Computed values

compound; case; theory; result
gas-phase oxidative addition MoCp2 + GeH4 → MoH(GeH3)Cp2; -; ωB97X-D3(BJ); "first reactant's Hirshfeld charge on molybdenum 0.36 e; length of the reacting Ge–H bond in the second reactant 1.53 Å; Ge–H Mayer bond order in the second reactant (reacting bond) 0.96; Hirshfeld charge of the germanium atom in the second reactant 0.24 e"
gas-phase addition reaction of MoOCl3 with BCl3 giving Mo(BCl2O)Cl4; -; ωB97X-D3(BJ); "first reactant's Hirshfeld charge on molybdenum 0.76 e; length of the reacting B–Cl bond in the second reactant 1.74 Å; B–Cl Mayer bond order in the second reactant (reacting bond) 1.33; Hirshfeld charge of the boron atom in the second reactant 0.16 e"
the gas-phase reaction MoO2(acac)2 + SiH(NH2)3 → MoH(O)(OSi(NH2)3)(acac)2; "second reactant: a molecular model of a hydride on nitride; surface modeled: silicon nitride; acac: acetylacetonate"; ωB97X-D3(BJ); "first reactant's Hirshfeld charge on molybdenum 0.93 e; length of the reacting Si–H bond in the second reactant 1.49 Å; Si–H Mayer bond order in the second reactant (reacting bond) 0.95; Hirshfeld charge of the silicon atom in the second reactant 0.42 e"